Computed values

r²SCAN gives CoPd2PtGe8 (C2) a mean bond length between the Pt site and its 9 nearest neighbours of 2.666 Å.